Calculated properties

r2SCAN+D3(BJ)-ATM predicts that the (001) surface of Cs3H2F [Immm] (19.6 Å film) has a computed lowest direct band-gap energy E_dir of 2.814 eV. DFT-LDA gives a neutral Pd antisite on the Au site (PdAu) (next to 4 Al, 8 Au and 1 Pd) in AlAu3Pd [C2/m] (30-atom cell) a DOS near EF (about ±0.4 eV) of 0.309 states/eV per atom.